compound & system & theory & remark & result \\
\hline
amorphous In-Ga-Zn-O (In:Ga:Zn = 2:3:1) & O atom (bonded to 1 In and 2 Ga at 1.84 to 2.43 Å), undefected host, quenched structure no. 6 & DFT (r2SCAN) & such values missed their lab check; a learned potential made the glass & oxygen-17 quadrupolar coupling C_Q 6.07 MHz; EFG tensor asymmetry 0.40 \\
a-InGaO (In:Ga = 1:5) & O atom (bonded to 1 In and 2 Ga; 3.66 Å from the defect) at interstitial H (charge +1; as a hydroxyl; nearest metals Ga at 2.3 Å, Ga at 2.5 Å, Ga at 2.7 Å, In at 2.9 Å and In at 3.1 Å) & DFT (r2SCAN) & such values missed their lab check; a learned potential made the glass & oxygen-17 quadrupolar coupling C_Q 5.11 MHz; EFG tensor asymmetry 0.75 \\
a-InGaO (In:Ga = 3:1) & O atom (bonded to 3 In and 1 Ga; 2.58 Å from the defect) at an O vacancy with one H 2.3 Å away (charge -1; as H on metal; the missing O was bonded to 3 In; the metals nearest to the vacant site are In at 1.3 Å, In at 2.0 Å, In at 2.5 Å, In at 3.7 Å and In at 3.8 Å) & HSE06 on r2SCAN geometries & such values missed their lab check; a learned potential made the glass; the structure isn't a minimum in HSE06; it may ionize in a larger cell; metals trap two of the electrons, and in HSE06 such forms are almost never as stable as charge +1 & oxygen-17 quadrupolar coupling C_Q 2.71 MHz \\
Ga$_2$O$_3$ in the amorphous phase & O atom (bonded to 3 Ga; 3.06 Å from the defect) at an O vacancy (charge 0; the missing O was bonded to 3 Ga; nearest metals Ga at 1.4 Å, Ga at 1.7 Å, Ga at 2.3 Å, Ga at 3.3 Å and Ga at 3.4 Å) & DFT (r2SCAN) & such values missed their lab check; a learned potential made the glass; includes a lasting rearrangement of the glass & oxygen-17 quadrupolar coupling C_Q 5.00 MHz; EFG tensor asymmetry 0.40 \\
a-InZnO (In:Zn = 2:1) & O atom (bonded to 1 In and 3 Zn; 3.43 Å from the defect) at an O vacancy (charge +2; the missing O was bonded to 4 In; nearest metals In at 2.4 Å, In at 2.5 Å, In at 2.5 Å, In at 2.7 Å and Zn at 3.5 Å) & HSE06 on r2SCAN geometries & such values missed their lab check; a learned potential made the glass; the sign means little, as η is near 1 & oxygen-17 quadrupolar coupling C_Q -1.59 MHz \\
amorphous In-Ga-Zn-O (In:Ga:Zn = 1:1:2) & O atom (bonded to 2 In and 2 Ga; 3.94 Å from the defect) at an O vacancy with one H 2.1 Å away (charge -1; as H on metal; the missing O was bonded to 2 Ga and 1 Zn; the metals nearest to the vacant site are Ga at 1.4 Å, Ga at 1.4 Å, Zn at 2.1 Å, In at 3.1 Å and Zn at 3.1 Å) & LAK on r2SCAN geometries & such values missed their lab check; a learned potential made the glass; metals trap two of the electrons, and in HSE06 such forms are almost never as stable as charge +1 & oxygen-17 quadrupolar coupling C_Q 3.70 MHz \\
amorphous In-Ga-Zn-O (In:Ga:Zn = 3:2:1) & O atom (bonded to 2 In and 1 Ga; 3.36 Å from the defect) at an O vacancy holding two H (charge 0; as two H on metals; the missing O was bonded to 2 In, 1 Ga and 1 Zn; nearest metals Zn at 1.7 Å, Ga at 2.0 Å, In at 2.8 Å, In at 2.8 Å and In at 3.2 Å) & LAK on r2SCAN geometries & such values missed their lab check; a learned potential made the glass; includes a lasting rearrangement of the glass & oxygen-17 quadrupolar coupling C_Q 4.11 MHz \\
a-InGaO (In:Ga = 1:2) & O atom (bonded to 1 In and 2 Ga; to 2 In and 1 Ga without the defect; 1.89 Å from the defect) at an O vacancy (charge 0; the missing O was bonded to 3 Ga; nearest metals Ga at 1.5 Å, Ga at 1.6 Å, Ga at 2.6 Å, In at 3.1 Å and Ga at 3.4 Å) & LAK on r2SCAN geometries & such values missed their lab check; a learned potential made the glass & oxygen-17 quadrupolar coupling C_Q 5.03 MHz \\
amorphous In-Ga-Zn oxide (In:Ga:Zn = 1:4:1) & O atom (bonded to 2 Ga and 1 Zn; 3.94 Å from the defect) at interstitial H (charge +1; as a hydroxyl; nearest metals Ga at 2.3 Å, Ga at 2.4 Å, Zn at 2.5 Å, Zn at 2.6 Å and Ga at 3.1 Å) & LAK on r2SCAN geometries & such values missed their lab check; a learned potential made the glass; the sign means little, as η is near 1 & oxygen-17 quadrupolar coupling C_Q 4.19 MHz \\
a-InZnO (In:Zn = 1:2) & O atom (bonded to 2 In and 2 Zn at 1.94 to 2.49 Å), undefected host, quenched structure no. 3 & DFT (r2SCAN) & such values missed their lab check; a learned potential made the glass; the sign means little, as η is near 1 & oxygen-17 quadrupolar coupling C_Q 1.34 MHz; EFG tensor asymmetry 0.96 \\
amorphous In-Ga-Zn-O (In:Ga:Zn = 3:1:2) & O atom (bonded to 3 In; 3.09 Å from the defect) at an O vacancy holding two H (charge 0; as two H on metals; the missing O was bonded to 2 In, 1 Ga and 1 Zn; nearest metals In at 2.0 Å, In at 2.2 Å, Ga at 2.3 Å, Zn at 2.8 Å and Ga at 3.3 Å) & DFT (r2SCAN) & such values missed their lab check; a learned potential made the glass; includes a lasting rearrangement of the glass & oxygen-17 quadrupolar coupling C_Q 4.24 MHz; EFG tensor asymmetry 0.41 \\
a-GaZnO (Ga:Zn = 2:1) & O atom (bonded to 2 Ga and 2 Zn at 1.94 to 2.04 Å), undefected host, quenched structure no. 8 & DFT (r2SCAN) & such values missed their lab check; a learned potential made the glass & oxygen-17 quadrupolar coupling C_Q -2.21 MHz; EFG tensor asymmetry 0.80 \\
a-GaZnO (Ga:Zn = 5:1) & O atom (bonded to 3 Ga; to 2 Ga and 1 Zn without the defect; 3.01 Å from the defect) at an O vacancy (charge +2; the missing O was bonded to 3 Ga; nearest metals Ga at 2.6 Å, Ga at 2.7 Å, Ga at 2.8 Å, Ga at 3.0 Å and Ga at 3.4 Å) & DFT (r2SCAN) & such values missed their lab check; a learned potential made the glass & oxygen-17 quadrupolar coupling C_Q 4.44 MHz; EFG tensor asymmetry 0.82 \\
a-InZnO (In:Zn = 1:3) & O atom (bonded to 2 In and 2 Zn; 3.07 Å from the defect) at interstitial H (charge -1; as H on metal; nearest metals Zn at 1.6 Å, In at 1.9 Å, Zn at 2.4 Å, Zn at 3.1 Å and Zn at 3.4 Å) & DFT (r2SCAN) & such values missed their lab check; a learned potential made the glass; usually not the lowest form at this charge & oxygen-17 quadrupolar coupling C_Q -3.70 MHz; EFG tensor asymmetry 0.64 \\
a-InZnO (In:Zn = 1:1) & O atom (bonded to 2 In and 2 Zn at 1.95 to 2.34 Å), undefected host, quenched structure no. 5 & DFT (r2SCAN) & such values missed their lab check; a learned potential made the glass & oxygen-17 quadrupolar coupling C_Q -3.47 MHz; EFG tensor asymmetry 0.86 \\
amorphous In-Ga-Zn oxide (In:Ga:Zn = 4:1:1) & O atom (bonded to 4 In; 3.35 Å from the defect) at an O vacancy (charge 0; the missing O was bonded to 4 In; nearest metals In at 1.8 Å, In at 2.0 Å, In at 2.4 Å, In at 2.7 Å and In at 3.6 Å) & HSE06 on r2SCAN geometries & such values missed their lab check; a learned potential made the glass; it may ionize in a larger cell & oxygen-17 quadrupolar coupling C_Q -2.81 MHz \\
a-InGaO (In:Ga = 1:1) & O atom (bonded to 1 In and 2 Ga; 2.70 Å from the defect) at interstitial H (charge -1; as H on metal; nearest metals Ga at 1.8 Å, In at 1.9 Å, In at 3.0 Å, In at 3.6 Å and In at 3.7 Å) & HSE06 on r2SCAN geometries & such values missed their lab check; a learned potential made the glass; usually not the lowest form at this charge; includes a lasting rearrangement of the glass & oxygen-17 quadrupolar coupling C_Q -6.14 MHz \\
a-InGaZnO$_4$ cooled at a rate of 3 × 10¹² K/s & O atom (bonded to 2 Ga and 1 Zn; 3.41 Å from the defect) at an O vacancy (charge +2; the missing O was bonded to 1 Ga and 2 Zn; nearest metals Zn at 2.1 Å, Ga at 2.1 Å, Zn at 2.9 Å, In at 2.9 Å and Ga at 3.1 Å) & HSE06 on r2SCAN geometries & such values missed their lab check; a learned potential made the glass; includes a lasting rearrangement of the glass & oxygen-17 quadrupolar coupling C_Q 4.73 MHz \\
amorphous In-Ga-Zn-O (In:Ga:Zn = 1:3:2) & O atom (bonded to 2 In and 2 Zn; 2.92 Å from the defect) at an O vacancy (charge +2; the missing O was bonded to 1 In, 2 Ga and 1 Zn; nearest metals In at 2.1 Å, Zn at 2.3 Å, Ga at 2.4 Å, Ga at 2.4 Å and In at 2.8 Å) & HSE06 on r2SCAN geometries & such values missed their lab check; a learned potential made the glass & oxygen-17 quadrupolar coupling C_Q -1.66 MHz \\
amorphous In-Ga-Zn-O (In:Ga:Zn = 5:1:6) & O atom (bonded to 1 Ga and 3 Zn; 2.97 Å from the defect) at an O vacancy (charge +2; the missing O was bonded to 2 In and 1 Ga; nearest metals Ga at 1.8 Å, In at 2.4 Å, In at 2.6 Å, Zn at 3.2 Å and In at 3.5 Å) & HSE06 on r2SCAN geometries & such values missed their lab check; a learned potential made the glass; the sign means little, as η is near 1 & oxygen-17 quadrupolar coupling C_Q -2.77 MHz \\
a-GaZnO (Ga:Zn = 1:5) & O atom (bonded to 2 Ga and 1 Zn at 1.84 to 1.88 Å), undefected host, quenched structure no. 4 & HSE06 on r2SCAN geometries & such values missed their lab check; a learned potential made the glass & oxygen-17 quadrupolar coupling C_Q 4.97 MHz \\
amorphous In-Ga-Zn-O (In:Ga:Zn = 1:3:6) & O atom (bonded to 1 Ga and 2 Zn at 1.80 to 1.95 Å), undefected host, quenched structure no. 8 & HSE06 on r2SCAN geometries & such values missed their lab check; a learned potential made the glass; the sign means little, as η is near 1 & oxygen-17 quadrupolar coupling C_Q -3.30 MHz \\
a-GaZnO (Ga:Zn = 1:1) & O atom (bonded to 3 Ga; 3.16 Å from the defect) at interstitial H (charge +1; as a hydroxyl; nearest metals Ga at 2.4 Å, Zn at 2.6 Å, Zn at 2.6 Å, Ga at 2.6 Å and Zn at 2.7 Å) & HSE06 on r2SCAN geometries & such values missed their lab check; a learned potential made the glass & oxygen-17 quadrupolar coupling C_Q 6.32 MHz \\
a-InGaO (In:Ga = 2:1) & O atom (bonded to 3 In at 2.06 to 2.11 Å), undefected host, quenched structure no. 4 & DFT (r2SCAN) & such values missed their lab check; a learned potential made the glass & oxygen-17 quadrupolar coupling C_Q 2.11 MHz; EFG tensor asymmetry 0.89 \\